When a (010)-oriented bismuth triselenide surface (Pnma) (slab thickness = 8.2 Å) is calculated with PBEsol, the electron affinity is 4.27 eV.

We ran PBEsol on the (100) surface of MgTa2O6 (P42/mnm) (7.1 Å film) and found that its electron affinity is 4.90 eV.

We ran r2SCAN+rVV10 on a 2D form of TiSnS4 and found that its electron affinity is 6.36 eV.

We ran PBE on the (100) surface of In2GaAs3 (Imm2) (4.3 Å film) and found that its electron affinity is 3.65 eV.

We ran PBE on a (11-20)-oriented MgCdZnO3 surface (P3m1) (slab thickness = 5.0 Å) and found that its electron affinity is 4.07 eV.

When a (11-20)-cut slab of SrPbCl4 (~8 Å thick ({110} of the parent cubic lattice), outermost Pb replaced by Hg) is calculated with LDA, the electron affinity is 4.03 eV.

Experimentally, CaO (Fm-3m) has an electron affinity of 0.8 eV (approximate). When a (110)-oriented rock-salt calcia surface (slab thickness = 6.8 Å) is calculated with PBE, the electron affinity is 1.49 eV.

Measurements on HfO2 (phase not stated) find an electron affinity of 2.7 eV. When the (100) surface of rutile HfO2 (P42/mnm) (9.6 Å film) is calculated with HSE06@PBE, the electron affinity is 2.84 eV.